{"compound": "CoAl", "space_group": "Pm-3m", "system": "free-standing 1.27 nm thick (100) film, 9 atomic layers, both faces Al-terminated, 300 K, current along [011]", "method": "r²SCAN on rescaled PBEsol geometries", "remark": "not checked against measurements", "ballistic conductance per unit width at E − E_F = -0.2 eV [G₀/nm]": 9.75, "ballistic conductance per unit width at E − E_F = -0.1 eV [G₀/nm]": 9.78, "ballistic conductance per unit width at E − E_F = +0.1 eV [G₀/nm]": 9.26, "ballistic conductance per unit width at E − E_F = +0.2 eV [G₀/nm]": 10.7}
{"compound": "Ir", "space_group": "No. 225", "system": "freestanding 1.11-nm-thick (111)-oriented thin film, thickness: 5 atomic layers, top-side adsorbate: ordered N at 7.8 atoms/nm², temperature: 300 K, transport direction: [1-21]", "method": "PBEsol + non-self-consistent spin-orbit coupling on rescaled r²SCAN geometries", "remark": "not checked against measurements", "ballistic conductance per unit width at E − E_F = -0.2 eV [G₀/nm]": 19.1, "ballistic conductance per unit width at E − E_F = -0.1 eV [G₀/nm]": 19.5, "ballistic conductance per unit width at E − E_F = +0.1 eV [G₀/nm]": 18.5, "ballistic conductance per unit width at E − E_F = +0.2 eV [G₀/nm]": 17.8}